First-principles data

With r²SCAN+rVV10, we obtain for a Rb<sub>3</sub>GeTe<sub>3</sub>(001) slab (C2/c) a surface energy γ of 0.40 J/m2.